Computed values

[r2SCAN meta-GGA] MgPd2Ag6(001) surface (space group C2/m), 18.0 Å film (remark: doubtful): density of states within about 0.2 eV of the Fermi level = 0.246 states/eV per atom
[MS-B86bl] La3Ni2IrZn3 (space group P-6): volume = 20 Å³/atom
[HSE06 hybrid DFT] LiSrBi(100) surface (space group Pnma), 4.0 Å film: ionization energy = 3.0 eV
[r2SCAN meta-GGA] Ba2Au2Sn(010) surface (space group Immm), 6.4 Å film: calculated smallest direct gap = 0.366 eV
[GGA-PBEsol] BaSr2Au3In9 (space group Fmm2): formation energy = -0.5 eV/atom
[OFR2] scheelite-type barium tungstate (space group I4_1/a), zirconium substitutional on tungsten (ZrW), 1 in 8 (remark: doubtful: it includes the strain energy of another functional's geometry): substitution energy = 2.6 eV
[MACE-MPA-0 (machine-learned potential)] K2NiF4-type dicalcium silicate: formation energy = -3.0 eV/atom; vs lab value: Ca2SiO4 (beta, P21/c): formation enthalpy = -2307.5 kJ/mol, or -3.4165 eV/atom
[HSE12] NiIn2 (space group Fddd): density of states within about 0.4 eV of the Fermi level = 0.311 states/eV per atom